formula & space group & method & shear modulus of elasticity [GPa] & Young's modulus of elasticity [GPa] \\
\hline
LuRbO2 & R-3m & r²SCAN & 58 & 144 \\